CrMo2Fe6Si3 [Immm] was studied in MACE-MPA-0 (machine-learned potential), where its formation energy per atom equals -0.2 eV/atom.